Simulation summary

| Compound | Space group | Case | Theory | Strain energy Es [meV per atom] | Uniaxial stress (+ tensile, − compressive) [GPa] |
|---|---|---|---|---|---|
| Al₃As₅Ga₂ | Cm | -1.6% uniaxial strain along [100] | DFT (r2SCAN) | 2.501 | -2.195 |